DFT results

Calculations on TmAsS (space group Pnma) with r2SCAN yield a phonon contribution to the Helmholtz free energy (T = 50 K) of 32 meV atom⁻¹, a phonon contribution to the Helmholtz free energy (T = 100 K) of 28 meV atom⁻¹, a phonon contribution to the Helmholtz free energy (T = 200 K) of 10 meV atom⁻¹, a phonon contribution to the Helmholtz free energy (T = 298 K) of -20 meV atom⁻¹, a phonon contribution to the Helmholtz free energy (T = 600 K) of -152 meV atom⁻¹ and a phonon contribution to the Helmholtz free energy (T = 1000 K) of -387 meV atom⁻¹.
With r2SCAN, we obtain for the palladium boride Pd2B (space group Pnnm) an average Pd vibrational frequency ωav of 139 cm^-1 and an average B vibrational frequency ωav of 508 cm^-1.
With r2SCAN, we obtain for the yttrium copper germanide YCuGe (space group P63/mmc) a ħω_max of 31 meV.
Calculations on conduction electrons in barium phosphide BaP10 (space group Cmc21) with HSE06 with spin–orbit coupling yield a S at carrier concentration 1e+18 cm⁻³ and T = 600 K of -715 μV K⁻¹, a S at carrier concentration 1e+19 cm⁻³ and T = 600 K of -517 μV K⁻¹, a S at carrier concentration 1e+20 cm⁻³ and T = 600 K of -320 μV K⁻¹ and a S at carrier concentration 1e+21 cm⁻³ and T = 600 K of -132 μV K⁻¹.
With r2SCAN and r2SCAN+rVV10, we obtain for the copper cadmium aluminum telluride CuCdAlTe3 (space group Cm) a largest linear electro-optic coefficient of 5.03 pm/V, a maximum electro-optic figure of merit n³r of 125 pm/V and a maximum n³r/ε with ε along the applied field of 11.9 pm/V.
Calculations on KY(NH2)4 (space group C2/c) with r2SCAN (remark: has imaginary modes) yield an electronic contribution to the dielectric constant of 2.76, a refr. index of 1.66, a birefringence of 0.059, a reflectance in the transparent region below the gap of 0.062, an electronic contribution to the polarizability of 13.5 Å³ per formula unit and a frequency of the highest polar LO mode of 3502 cm^-1.
Calculations on the samarium zirconium fluoride SmZrF7 (space group P21) (at 300 K) with r2SCAN yield a frequency at which the normalised accumulated lattice thermal conductivity reaches 50% of 60 cm^-1 and a frequency at which the normalised accumulated lattice thermal conductivity reaches 90% of 207 cm^-1.
With r2SCAN with spin–orbit coupling, we obtain for InSiSe3 (space group P-31m) a relaxation-time-normalized electrical conductivity of the undoped crystal parallel to the a axis at 900 K of 0.0039 ×10¹⁸ per Ω m s and a c-axis electrical conductivity per relaxation time σ/τ of the undoped material at 900 K of 0.0036 ×10¹⁸ per Ω m s.
Calculations on the strontium indium aluminum sulfide Sr2InAlS5 (space group Cmc21) with r2SCAN yield an elastic modulus c44 of 25.2 GPa, an elastic modulus c55 of 36.4 GPa and an elastic modulus c66 of 32.5 GPa.
With r2SCAN+U, we obtain for CoMn(PO4)2 (space group P21/m) a root-mean-square displacement of cobalt atoms along a at 298 K of 0.075 angstrom, an rms displacement of Co along the b axis at 298 K of 0.069 angstrom, an rms thermal displacement of Co atoms parallel to c at 298 K of 0.073 angstrom, a root-mean-square displacement of manganese atoms along a at 298 K of 0.078 angstrom, an rms displacement of Mn along the b axis at 298 K of 0.068 angstrom and an rms thermal displacement of Mn atoms parallel to c at 298 K of 0.073 angstrom.
Calculations on K3AsS3 (space group P213) with r2SCAN+rVV10 yield a cv at 298 K of 0.570 J/(g K).
With r2SCAN, we obtain for intermetallic LaZn4 (space group Cmcm) a resistivity ρa at T = 300 K of 51 μΩ-cm, an electrical resistivity along the b axis at 300 K of 53 μΩ-cm and a ρc(300 K) of 37 μΩ-cm.